Calculated properties

crystal, case, functional, remark, result
wz-Al0.75Sc0.25N with a cation-site In concentration of 4.17%, "zero stress, one Al34Sc12In2N48 special quasirandom structure (SQS)", r2SCAN, -, static k value perpendicular to the c-axis at fixed strain 9.24; ε33^S (static) 12.01
amorphous InZnO_x (In/Zn = 1/3), "O atom (bonded to 2 In and 2 Zn; 3.51 Å from the defect) at interstitial H (charge -1; as a hydroxyl; nearest metals Zn at 2.3 Å, Zn at 2.4 Å, Zn at 2.5 Å, Zn at 2.7 Å and Zn at 2.9 Å)", HSE06 on r2SCAN geometries, "such values missed their lab check; a learned potential made the glass; it may ionize in a larger cell; metals trap two of the electrons, and in HSE06 such forms are almost never as stable as charge +1; includes a lasting rearrangement of the glass", NQCC C_Q for ¹⁷O 1.79 MHz
polar o-phase (Pca21) HfO2 (111) film with 8 layers of metal ions and vacuum on both sides, "top and bottom surfaces each losing 4 O per 45 Å² cell and gaining 2 F per O lost, polar direction c", r2SCAN on r2SCAN+rVV10 geometries, not checked against measurements; includes the effect of the field from its faces' net charge, "surface excess energy per unit area, averaged over the top and bottom surfaces and referenced to the crystal and free HF and H2O at 0 K -0.929 J m-2; E_form referenced to monoclinic P21/c bulk and free molecular HF and H2O at 0 K -101.2 meV per cation; reaction energy relative to the bare film per O replaced by 2 F, consuming HF and releasing H2O (negative if favorable) -1.780 eV"
gas-phase dissociative electron attachment e⁻ + RhCp(CO)(SMe2) → RhCp(CO)⁻ + Me2S, -, PBE0-D3(BJ)//ωB97X-D3(BJ), not checked against measurements, thermodynamic threshold energy at 0 K 0.30 eV
H scission step SiH2OC(CH3)(CHC(CH3)(O))* → SiHOC(CH3)(CHC(CH3)(O))* + H* on the (211) facet of Ir, -, harmonic transition-state theory on RPBE//rev-vdW-DF2, a pose with a barely broken bond is lower; the saddle is mainly another motion than the bond's breaking, base-10 logarithm of the forward reaction rate constant in s⁻¹ at 200 °C 9.6; base-10 logarithm of the forward reaction rate constant in s⁻¹ at 300 °C 10.1; base-10 logarithm of the forward reaction rate constant in s⁻¹ at 400 °C 10.5
the gas-phase dissociation ZnMeI → ZnI + CH3, -, ωB97M-V//ωB97X-D3(BJ), not checked against measurements, 0 K bond dissociation energy 3.09 eV
a shorted capacitor of polar (Pca21) Hf0.5Zr0.5O2 (001) between Mo(110) electrodes, "8 cation planes thick, ordered alloy, bcc Mo strained to fit the film, abrupt single-domain model, polarization counted from cubic fluorite, with 1/2 O removed and 1/2 N added for each outermost cation at its top interface, at the bottom electrode", PBEsol with a finer k-mesh on r2SCAN+rVV10 geometries, the same calculation in r2SCAN+rVV10 missed its lab check; includes any change in the interface's bonding, n-type Schottky barrier for P away from the electrode relative to P toward it 0.19 eV
InEt3 adsorbed on bare wurtzite ZnO(10-10), "molecular adsorption, coverage 0.75 nm⁻²", ωB97M-V//r2SCAN+rVV10, "not checked against measurements; partly dissociated, with a bond stretched by over 18%; at best metastable, as a reacted form is lower in r2SCAN+rVV10", adsorbate binding energy Eb (more negative = stronger binding) -2.25 eV
wurtzite GaN with Sc on 50% of the cation sites, "(0001) film at -3% biaxial strain, one quasi-random Ga24Sc24N48 cell", r2SCAN+rVV10, -, calculated density 4.770 g/cm^3; effective frequency of polar phonons polarized perpendicular to c 556 1/cm; effective frequency of polar phonons polarized along c 490 1/cm
bare Ru(0001), "reaction [C6H5N]H* + Ti(NMe2)4 → [C6H5N]Ti(NMe2)3* + HNMe2 (Ti(NMe2)4 = tetrakis(dimethylamido)titanium) at a full inhibitor layer of aniline (bound by aniline → C6H6N* + ½ H2; 1.9 per nm²), 1.57 nm² cell", r2SCAN+rVV10, not checked against measurements, "ETS − E(separated reactants) -0.31 eV; ΔE‡ (from the adsorbed state) 0.67 eV; reaction energy with the products still adsorbed, referenced to the separated reactants -1.16 eV; reaction energy between isolated reactants and isolated products -0.79 eV"
"monoclinic (P21/c) ZrO2 with Si on 12.5% of the cation sites, with the dopants filling adjacent cation planes in turn, normal to the polar phase's a axis", "stress-free, Zr28Si4O64 cell", r2SCAN, not checked against measurements, energy relative to the polar orthorhombic Pca2_1 phase -33.3 meV per formula unit
"fragmentation of adsorbed CCHCHCHCHC into CHCHCHC and CHC adspecies on Si-terminated TiSi2(111), Strukturbericht C54", -, harmonic transition-state theory on r2SCAN+rVV10//rev-vdW-DF2, "the same calculation in rev-vdW-DF2 missed its lab check on barriers; the surface itself rearranges; the barrier may be far too high, as the path may not begin at the reactant's lowest pose", "lg(k_rev/s⁻¹) at 300 °C, site-normalised, unit coverages 6.8"
rock-salt magnesia, "Ti_Mg, in the q = +2 charge state", PBEsol, -, isotropic on-site force constant of Ti 21.7 eV/Å²
Mg/Ta co-substituted wurtzite AlN with cation-site fractions of 16.7% Mg and 8.33% Ta, "(0001) film, +3% biaxial strain, one Al36Mg8Ta4N48 SQS", r2SCAN+rVV10, not checked against measurements, static k value perpendicular to the c-axis at fixed strain 9.04; ε33^S (static) 11.61
"Si:Hf0.5Zr0.5O2, monoclinic P21/c, with Si on 3.12% of cation sites and uncompensated V_O on 1.56% of O sites", "zero stress, one Zr16Hf15SiO63 special quasirandom structure (SQS)", r2SCAN+rVV10, -, mean BEC of Si 4.12 e; mean BEC of Hf 5.21 e; mean BEC of Zr 5.11 e; mean BEC of O -2.60 e
low-density amorphous structure of InGaZnO4 at 5.24 grams per cubic centimetre, "O atom (bonded to 2 In and 1 Zn; 3.98 Å from the defect) at an O vacancy holding one H (charge +1; as H on metal; the missing O was bonded to 2 Ga and 1 Zn; nearest metals Ga at 1.7 Å, Ga at 1.8 Å, Zn at 3.4 Å, Ga at 3.9 Å and In at 3.9 Å)", HSE06 on r2SCAN geometries, such values missed their lab check; a learned potential made the glass, NQCC C_Q for ¹⁷O 5.66 MHz